| Formula | Symmetry | Theory | Volume [Å3/atom] |
|---|---|---|---|
| NbSeO4 | P1, No. 1 | r2SCAN+rVV10 | 14.6 |